Simulation summary

Q: What does PBE+D3 give for BiSb$_{3}$S$_{6}$ (R3m)?
A: The lowest Γ-point phonon frequency excluding acoustic modes (imaginary reported as negative) is 19.73 1/cm.

Q: What does DFT-r2SCAN give for HfVS$_{4}$ (P$\bar{6}$m2) (in the ferromagnetic phase) (remark: doubtful: it includes the strain energy of another functional's geometry)?
A: The ΔE$_{f}$ is -1.24 eV atom⁻¹.

Q: What does PET-OMat-S (machine-learned potential) give for WGeSi (I4mm)?
A: The isotropic shear modulus μ (Hill approximation) is 139.0 GPa, the VRH Young's modulus is 335.1 GPa, the elastic constant C$_{11}$ is 328.0 GPa, the elastic constant C$_{12}$ is 137.4 GPa, the elastic constant C$_{13}$ is 91.40 GPa and the elastic constant C$_{33}$ is 410.2 GPa.

Q: What does MACE-MPA-0 (machine-learned potential) give for GaAlO$_{3}$ (Cm) ((001) in-plane biaxial strain of +0.75%)?
A: The average volume per atom is 10.4 Å3/atom.

Experimentally, MoO2 (distorted rutile, P21/c) at ambient pressure has a density of 6.47 g/cm³.
Task: estimate the DFT-PBE result for rutile MoO$_{2}$ (P4$_{2}$/mnm) (P = 5 GPa, relaxed from Pnnm).
Answer: density 6.228 g/cm³, mean nearest-neighbour distance 1.996 Å and minimum distance from Mo to any other atom 1.996 Å

Task: estimate the DFT-PBE result for LaLuO3 (Pnma) (on the lattice of LaInO3).
Answer: mean nearest-neighbour distance 2.228 Å and mean distance d$_{avg}$ of the 6 nearest atoms from the Lu site 2.204 Å

Task: estimate the DFT-PBE result for TaNbC2 (P-6m2).
Answer: average volume per atom 13.2 Å3/atom

Experimentally, MnSi (P213) has a saturation moment per atom of 0.2 μB (below Curie temperature).
Q: What does revPBE give for FeSi-type MnSi?
A: The magnetization M is 0.48 Bohr magnetons per atom.

Q: What does DFT (LDA) give for Pd2Pt6GeSi7 (Pm)?
A: The near-Fermi-level density of states (DOS, window half-width ≈ 0.4 eV) is 0.262 states/eV per atom.

Q: What does DFT-PBE give for SnSiC$_{2}$ (P3m1) (P3m1-type order, 38% pairs of dissimilar atoms)?
A: The ΔE relative to the P3m1 ordered structure (25% unlike pairs) is -6.854 meV/atom.

Task: estimate the MACE-MPA-0 (machine-learned potential) result for NiAs$_{2}$ (Fm$\bar{3}$m) (remark: without LO-TO splitting).
Answer: maximum zone-center phonon frequency (no LO-TO splitting) 135 1/cm

Q: What does DFT-PBEsol give for La$_{2}$S$_{2}$Te (I4/mmm) (at 4 GPa)?
A: The lowest Γ-point phonon frequency excluding acoustic modes (imaginary reported as negative) is 54.78 1/cm.

Q: What does DFT-PBEsol give for NbPbS$_{2}$ (P6$_{3}$/mmc)?
A: The average volume per atom is 21.3 Å3/atom.

Task: estimate the DFT-PBE result for ZrPbSi$_{2}$O$_{8}$ (Pmmm) (at 7.5 GPa).
Answer: average volume per atom 10.7 Å3/atom

Q: What does DFT (LDA) give for MnCrGa$_{2}$ (Fm$\bar{3}$m) (+2.25% [110]/[001] shear strain)?
A: The magnetization M is 1.04 Bohr magnetons per atom.

Q: What does DFT-r2SCAN give for WO (Pm$\bar{3}$m)?
A: The average volume per atom is 11.6 Å3/atom.

As measured, GeO2 (phase not stated) has a formation enthalpy of -580 kJ/mol, or -2.004 eV/atom (298 K).
Task: estimate the PW91 result for GeO2 (I41/amd).
Answer: ΔE$_{f}$ -1.58 eV atom⁻¹

Q: What does DFT (LDA) give for Na$_{2}$Ga$_{2}$SSe$_{3}$ (P3m1)?
A: The near-Fermi-level density of states (DOS, window half-width ≈ 0.2 eV) is 0.959 states/eV per atom.

Q: What does DFT (LDA) give for CdHgTe$_{2}$ (P$\bar{4}$m2)?
A: The average volume per atom is 32.9 Å3/atom.

Task: estimate the DFT-r2SCAN result for Sr$_{3}$SiSe (P3m1).
Answer: average volume per atom 34.6 Å3/atom

As measured, La2O3 (C-form, Ia-3) has an optical gap of 5.6 eV (film, onset of strong absorption, UV absorption edge).
Task: estimate the PBE0@PBE result for hexagonal La$_{2}$O$_{3}$ (P$\bar{3}$m1) ((0001) in-plane biaxial strain of -2%) (remark: doubtful: the step to a band edge, which was taken from another method's bands, may not hold here).
Answer: calculated E$_{g}$ (direct) 6.573 eV

Q: What does DFT-PBEsol give for AgGaSn (I4mm)?
A: The ΔE$_{f}$ is 0.03 eV atom⁻¹.

Task: estimate the DFT-r2SCAN result for InGa$_{3}$As$_{2}$Sb$_{2}$ (Amm2) ((010) in-plane biaxial strain of +4.5%).
Answer: maximum first-shell bond length around antimony 2.816 Å and out-of-plane strain normal to (010) -2.223 %

Task: estimate the EAM (force field) result for AlCu (P4/mmm) (under uniaxial strain of -1.5% in the [110] direction) (remark: doubtful: it relaxed to a cell whose proportions differ from the given one's by over 8%; without LO-TO splitting).
Answer: maximum zone-center phonon frequency (no LO-TO splitting) 320 1/cm